Simulation summary

Formula; Space group; Functional; Result
RhPtP; F-43m; r2SCAN; "reflectance dip wavelength 630 nm; dip reflectance 51 %"
Ba2Sr2In3; R-3m; r2SCAN; "Ba magnetic moment 0.04 Bohr magnetons; Sr magnetic moment 0.03 Bohr magnetons"